When Ca2In2S5 (P-3m1) is calculated with r2SCAN+rVV10, the maximum directional lattice thermal conductivity at room temperature from the Boltzmann transport equation with r2SCAN is 10.59 W/(m K).

We ran r2SCAN meta-GGA on CuHg2AlTe4 (Pmn21) and found that its maximum directional lattice thermal conductivity at room temperature from the Boltzmann transport equation with r2SCAN is 1.40 W/(m K).

When calcium metagermanate perovskite (Pnma) is calculated with r2SCAN meta-GGA, the maximum directional lattice thermal conductivity at room temperature from the Boltzmann transport equation with r2SCAN is 9.25 W/(m K).

We ran r2SCAN meta-GGA on Ba2Sc2O5 (Ima2) (temperature: 300) and found that its maximum directional lattice thermal conductivity at room temperature from the Boltzmann transport equation with r2SCAN is 3.83 W/(m K), its direction-averaged phonon thermal conductivity of the isotopically pure crystal at room temperature from the Boltzmann transport equation with r2SCAN is 3.20 W/(m K), its four-phonon scattering rate of heat-carrying phonons normalized to their total rate at room temperature (Boltzmann equation, r2SCAN functional) is 9.4 %, its phonon mean free path at which the normalized cumulative κ_L reaches 0.5 (BTE with r2SCAN, T = 300 K) is 48.1 nm, its r2SCAN-BTE κ_l ∥ a at room temperature is 2.71 W/(m K) and its BTE-calculated b-direction phonon thermal conductivity κ_ph at room temperature in r2SCAN is 3.04 W/(m K).

We ran r2SCAN meta-GGA on Ba2Lu2O5 (Ima2) and found that its maximum directional lattice thermal conductivity at room temperature from the Boltzmann transport equation with r2SCAN is 2.65 W/(m K).

We ran r2SCAN+rVV10 on MgCd2ZnSe4 (I-4) and found that its maximum directional lattice thermal conductivity at room temperature from the Boltzmann transport equation with r2SCAN is 5.21 W/(m K).

We ran r2SCAN meta-GGA on stannite-type Cu2CdGeTe4 (temperature: 300) and found that its maximum directional lattice thermal conductivity at room temperature from the Boltzmann transport equation with r2SCAN is 5.67 W/(m K), its direction-averaged phonon thermal conductivity of the isotopically pure crystal at room temperature from the Boltzmann transport equation with r2SCAN is 5.39 W/(m K), its four-phonon scattering rate of heat-carrying phonons normalized to their total rate at room temperature (Boltzmann equation, r2SCAN functional) is 16.8 %, its phonon mean free path at which the normalized cumulative κ_L reaches 0.5 (BTE with r2SCAN, T = 300 K) is 112.1 nm, its r2SCAN-BTE κ_l ∥ a at room temperature is 5.67 W/(m K) and its BTE-calculated b-direction phonon thermal conductivity κ_ph at room temperature in r2SCAN is 5.67 W/(m K).

We ran r2SCAN+rVV10 on Rb3SbSe4 (Pnma) and found that its maximum directional lattice thermal conductivity at room temperature from the Boltzmann transport equation with r2SCAN is 0.38 W/(m K).

When Ra5Ta4O15 (P-3m1) is calculated with r2SCAN meta-GGA, the maximum directional lattice thermal conductivity at room temperature from the Boltzmann transport equation with r2SCAN is 3.09 W/(m K).

When Al4SiC4 (Pnma) is calculated with r2SCAN meta-GGA, the maximum directional lattice thermal conductivity at room temperature from the Boltzmann transport equation with r2SCAN is 20.40 W/(m K).

When Ti3GeO8 (C222) is calculated with r2SCAN meta-GGA, the maximum directional lattice thermal conductivity at room temperature from the Boltzmann transport equation with r2SCAN is 12.88 W/(m K).

When BeAl2S4 (I-42m) is calculated with r2SCAN meta-GGA, the maximum directional lattice thermal conductivity at room temperature from the Boltzmann transport equation with r2SCAN is 28.43 W/(m K).

When Li2MgGeTe4 (I-4) is calculated with r2SCAN+rVV10, the maximum directional lattice thermal conductivity at room temperature from the Boltzmann transport equation with r2SCAN is 3.01 W/(m K).

We ran r2SCAN meta-GGA on orthorhombic bismuth tungstate (Pca21) and found that its maximum directional lattice thermal conductivity at room temperature from the Boltzmann transport equation with r2SCAN is 2.42 W/(m K).

When CuBe2GaS4 (I-4) (temperature: 300) is calculated with r2SCAN meta-GGA, the maximum directional lattice thermal conductivity at room temperature from the Boltzmann transport equation with r2SCAN is 16.23 W/(m K), the direction-averaged phonon thermal conductivity of the isotopically pure crystal at room temperature from the Boltzmann transport equation with r2SCAN is 16.41 W/(m K), the four-phonon scattering rate of heat-carrying phonons normalized to their total rate at room temperature (Boltzmann equation, r2SCAN functional) is 9.0 %, the phonon mean free path at which the normalized cumulative κ_L reaches 0.5 (BTE with r2SCAN, T = 300 K) is 268.2 nm, the r2SCAN-BTE κ_l ∥ a at room temperature is 16.23 W/(m K) and the BTE-calculated b-direction phonon thermal conductivity κ_ph at room temperature in r2SCAN is 16.23 W/(m K).

When Hf2ZrN4 (Pnma) (temperature: 300) is calculated with r2SCAN meta-GGA, the maximum directional lattice thermal conductivity at room temperature from the Boltzmann transport equation with r2SCAN is 11.24 W/(m K), the direction-averaged phonon thermal conductivity of the isotopically pure crystal at room temperature from the Boltzmann transport equation with r2SCAN is 6.29 W/(m K), the four-phonon scattering rate of heat-carrying phonons normalized to their total rate at room temperature (Boltzmann equation, r2SCAN functional) is 6.9 %, the phonon mean free path at which the normalized cumulative κ_L reaches 0.5 (BTE with r2SCAN, T = 300 K) is 14.2 nm, the r2SCAN-BTE κ_l ∥ a at room temperature is 3.34 W/(m K) and the BTE-calculated b-direction phonon thermal conductivity κ_ph at room temperature in r2SCAN is 11.24 W/(m K).

When wurtzite CdSe (P63mc) is calculated with r2SCAN+rVV10, the maximum directional lattice thermal conductivity at room temperature from the Boltzmann transport equation with r2SCAN is 5.60 W/(m K).

When zinc-blende GeSi (F-43m) is calculated with r2SCAN meta-GGA, the maximum directional lattice thermal conductivity at room temperature from the Boltzmann transport equation with r2SCAN is 135.01 W/(m K).

When CaGaAlSe4 (I-4) is calculated with r2SCAN+rVV10, the maximum directional lattice thermal conductivity at room temperature from the Boltzmann transport equation with r2SCAN is 0.85 W/(m K).

When Mg2ZnO3 (P-3m1) is calculated with r2SCAN meta-GGA, the maximum directional lattice thermal conductivity at room temperature from the Boltzmann transport equation with r2SCAN is 14.30 W/(m K).

We ran r2SCAN meta-GGA on Ti4Al2CO (Pmma) (temperature: 300, grain: 20) (remark: without scattering by electrons; metallic, and in good metals electrons carry most of the heat; the lattice part leaves out scattering by electrons, so may be too high) and found that its maximum directional lattice thermal conductivity at room temperature from the Boltzmann transport equation with r2SCAN is 25.99 W/(m K), its direction-averaged phonon thermal conductivity of the isotopically pure crystal at room temperature from the Boltzmann transport equation with r2SCAN is 21.59 W/(m K), its r2SCAN-BTE κ_l ∥ a at room temperature is 17.01 W/(m K), its BTE-calculated b-direction phonon thermal conductivity κ_ph at room temperature in r2SCAN is 25.99 W/(m K) and its lattice thermal conductivity along [001] at room temperature obtained by solving the BTE with r2SCAN force constants is 18.46 W/(m K).

When Y3GaO6 (Cmc21) is calculated with r2SCAN meta-GGA, the maximum directional lattice thermal conductivity at room temperature from the Boltzmann transport equation with r2SCAN is 7.27 W/(m K).

We ran r2SCAN meta-GGA on δ′-strontium metasilicate and found that its maximum directional lattice thermal conductivity at room temperature from the Boltzmann transport equation with r2SCAN is 2.50 W/(m K).

We ran r2SCAN meta-GGA on Sc2TeS2 (Immm) and found that its maximum directional lattice thermal conductivity at room temperature from the Boltzmann transport equation with r2SCAN is 7.56 W/(m K).